DFT results

InGaZnO4 in a low-density amorphous state at 4.75 g/cm³, O atom (bonded to 2 In and 1 Zn at 1.91 to 2.10 Å), defect-free, melt-quenched sample 8 / r2SCAN (remark: such values missed their lab check; a learned potential made the glass) / quadrupole coupling C_Q of ¹⁷O: 3.74 MHz / field-gradient asymmetry η: 0.60